{"compound": "Al2 Lu1 O6 Y1", "space_group": "#164", "system": "+3.6% uniaxial strain parallel to [0001]", "method": "SCAN", "hole mass (harmonic mean over directions) [m_e]": 1.319, "energy relative to the unstrained cell [meV/atom]": 7.517, "uniaxial stress, positive in tension [GPa]": 6.141}
{"compound": "Li2 O1 Se1 Zn1", "space_group": "#123", "method": "PBE+U", "remark": "without LO-TO splitting", "top optical phonon [cm⁻¹]": 495}
{"compound": "GaAlO3", "space_group": "Cm", "method": "PBE", "shortest distance from Ga to its first shell of neighbours [Å]": 1.840, "longest distance from Ga to its first shell of neighbours [Å]": 2.075}
{"compound": "La1 O6 Rb1 Ti2", "space_group": "#123", "method": "WC", "volume [Å³ per atom]": 12}
{"compound": "CaFe2PAs", "space_group": "I4mm", "system": "-3% uniaxial strain along [100]", "method": "LAK", "volume [Å³ per atom]": 15}
{"compound": "O5 Sn1 W1", "space_group": "#107", "method": "LDA", "remark": "doubtful", "mean distance to the nearest neighbour [Å]": 1.851, "lattice constant a [Å]": 5.269, "lattice constant c [Å]": 9.255}
{"compound": "Si1 Ti1", "space_group": "#225", "method": "PBE", "bulk modulus [GPa]": 116}
{"compound": "ZnF2", "space_group": "Fm-3m", "lab value": "ZnF2 (P42/mnm): band gap = 7.0 eV", "method": "GW (G₀W₀@PBE)", "calculated band gap [eV]": 6.2}
{"compound": "Ga2 S1 Se1", "system": "freestanding sheet, +2% uniaxial strain along the shortest lattice vector, other dimensions fixed", "method": "PBE+D3(BJ)", "energy relative to the unstrained cell [meV/atom]": 2.936, "uniaxial stress, positive in tension [N/m]": 1.554}
{"compound": "V1 Zn3", "space_group": "#221", "method": "SevenNet-l3i5 (machine-learned potential)", "energy of formation [eV per atom]": 0.0}
{"compound": "BiMnO3", "space_group": "R3", "lab value": "BiMnO3 (perovskite): density = 8.43 g/cm³ (from unit-cell volume)", "method": "PBE", "remark": "not the ground state", "density [g/cm³]": 8.245, "mean distance to the nearest neighbour [Å]": 2.030, "lattice constant a [Å]": 5.601, "lattice constant c [Å]": 13.87, "mean distance from the Mn site to its 6 nearest neighbours [Å]": 2.042}
{"compound": "Se1 Sn1 Te1", "system": "freestanding sheet, using the MoSeTe cell parameters", "method": "PW91", "density of states within about 0.2 eV of the Fermi level [states/eV per atom]": 0.489}